Calculated properties

compound	symmetry	case	method	remark	result
gallium phosphide	F-43m, no. 216	Cu occupying an interstitial site at an APB on the (110) plane, after lateral slip from the ideal stacking, q = +1, E − E_bulk, with E_bulk at its most stable bulk site	r2SCAN (VASP)	not checked against measurements	segregation energy at a site with 4 phosphorus neighbours, 6.8 Å from the fault centre 0.012 eV
Ga(NMe2)3 adsorbed on hydroxylated bixbyite In2O3(111), with 3.4 bridging OH per nm²	-	coverage 0.56 × 10¹⁴ cm⁻², molecular state	HSE06-D3//r2SCAN+rVV10	not checked against measurements; counts from the monomer, though the vapour can be largely dimers; a bond of the surface opens	adsorption energy (negative if bound) -3.05 eV
tetragonal (P42/nmc) ZrO2:Gd with Gd at a cation-site fraction of 6.25% and compensating V_O at an O-site fraction of 1.56%	-	lattice-matched to the polar phase's (111) plane under -2% biaxial strain, own minimum-energy orientation, cation disorder from a single Zr30Gd2O63 SQS	HSE06 on r2SCAN+rVV10 geometries	not checked against measurements; the polar phase is strongly distorted; 4f levels left out	highest occupied level relative to that of the polar Pca2_1 film, aligned at the anions -0.16 eV; conduction band minimum relative to that of the polar Pca21 film (aligned at the anions) 0.17 eV
SiO2 (amorphous, low density)	-	one Cl2 molecule	r2SCAN+rVV10	not checked against measurements; the glass is a bond-switching model	ΔE_sol (free gas → lowest-energy site, negative if exothermic, median over 5 cells) -0.52 eV; incorporation energy with zero-point correction at the most stable site (from the free gas, negative if exothermic, median over 5 cells) -0.50 eV
gaseous SiHI	-	name: iodosilylene	binary-encounter-Bethe (BEB) theory on Hartree-Fock orbitals with an ωB97M-V threshold	not checked against measurements	maximum total electron-impact ionization cross section 9.65 Å²; electron ionization (EI) cross-section peak energy 52 eV
a-InGaZnO (In:Ga:Zn = 3:1:1) with one O atom replaced by N	-	in place of an O atom that had three In neighbors at 2.06, 2.06 and 2.17 Å, Fermi level at the bottom of the conduction band, with 1/2 N2 and 1/2 O2 as references	DFT-r2SCAN	a learned potential made the glass; not checked against measurements, and a related check on crystals missed; one site in one model	defect formation energy, q = +1 4.71 eV; defect formation energy, q = -1 4.05 eV
solid SbBr3	-	molecular crystal, space group Pnma	r2SCAN+rVV10//rev-vdW-DF2	the same calculation in rev-vdW-DF2 missed its lab check on differences between like compounds; melting and decomposition are ignored; the crystal's bond lengths may be wrong, to judge by measurements	log10 of the vapor pressure in Pa at 25 °C 1.1; log10 of the vapor pressure in Pa at 75 °C 3.0; log10 of the vapor pressure in Pa at 125 °C 4.3; temperature for a sublimation pressure of 1 Torr 324 K
oxygen at the coincidence-lattice interface of ruthenium (0001) with the nitrogen-terminated (111) face of TiN	-	substitution at the most open Ru site, coverage one solute per 1.01 nm², 16 and 13 surface cells matched, relative rotation 13.9°, TiN strained 0.3% and 0.3%	DFT-r2SCAN	not checked against measurements; an idealized interface, with no sites tried inside the TiN; the solute relaxes over 1 Å off that site	impurity segregation energy, bulk Ru interstitial site as zero (negative = exothermic segregation) -0.04 eV